Computed values

HfRhSi (Pnma) by DFT-r2SCAN → a-axis length 6.488 Å, lattice constant b 3.900 Å, c-axis length 7.408 Å